Calculated properties

[optB86b-vdW] cubic Ca3HgO in No. 221: formation energy = -1.5 eV per atom
[PBEsol] monoclinic Na6Fe2O5 in No. 8: volume = 15 Å³ per atom
[r²SCAN+rVV10] orthorhombic ordered SnSe0.5Te0.5 in No. 31, uniaxial [100] strain of +1.6%: hole mass (harmonic mean over directions) = 0.192 m_e, energy relative to the unstrained cell = 1.023 meV/atom, uniaxial stress, positive in tension = 0.671 GPa
[PBEsol] triclinic Pt6Cu8SnPb in No. 2, -1.5% (001) biaxial strain: volume = 14 Å³ per atom
[GLLB-SC] monoclinic NaMg2AlSeS3 in No. 8, -1% (010) biaxial strain: electron effective mass = 0.31 electron masses
[r²SCAN+rVV10] orthorhombic AgZn2GaO4 in No. 40 (remark: doubtful: it includes the strain energy of another functional's geometry): energy relative to the I-42m order = 46.80 meV/atom
[r2SCAN] orthorhombic ordered Zr0.25Ti1.75N in No. 38, uniaxial [100] strain of +0.8%: longest distance from N to its first shell of neighbours = 2.212 Å, mean transverse strain = -0.175 %
[MACE-MPA-0 (machine-learned potential)] In2CO in R-3m: shear modulus (Hill average) = 26.29 GPa, Young's modulus (Hill average) = 73.27 GPa, elastic constant C11 = 159.8 GPa, elastic constant C12 = 92.51 GPa, elastic constant C13 = 78.77 GPa, elastic constant C33 = 219.6 GPa